[G₀W₀@r²SCAN] β-gallium oxyhydroxide: calculated smallest vertical QP gap minus fundamental QP gap (G₀W₀ without e–h interaction) = 0.00 eV
[G₀W₀@r²SCAN] Ra2DyNbO6 (Fm-3m, no. 225) (remark: 4f levels left out): calculated smallest vertical QP gap minus fundamental QP gap (G₀W₀ without e–h interaction) = 0.00 eV
[G₀W₀@r²SCAN] NaInGeSe4 (I-4): calculated smallest vertical QP gap minus fundamental QP gap (G₀W₀ without e–h interaction) = 0.00 eV
[G₀W₀@r²SCAN] TlSbO3 (R-3, no. 148): calculated smallest vertical QP gap minus fundamental QP gap (G₀W₀ without e–h interaction) = 0.29 eV
[G₀W₀@r²SCAN] wurtzite-derived Zn2PN3: calculated smallest vertical QP gap minus fundamental QP gap (G₀W₀ without e–h interaction) = 0.84 eV
[G₀W₀@r²SCAN] SrTeO4 (Pbcn): calculated smallest vertical QP gap minus fundamental QP gap (G₀W₀ without e–h interaction) = 0.01 eV
[G₀W₀@r²SCAN] LiBeN (P2_1/c, no. 14): calculated smallest vertical QP gap minus fundamental QP gap (G₀W₀ without e–h interaction) = 0.28 eV
[G₀W₀@r²SCAN] ScGaO3 (C2/m, no. 12): calculated smallest vertical QP gap minus fundamental QP gap (G₀W₀ without e–h interaction) = 0.00 eV
[G₀W₀@r²SCAN] N2S3O (Cc, no. 9): calculated smallest vertical QP gap minus fundamental QP gap (G₀W₀ without e–h interaction) = 0.07 eV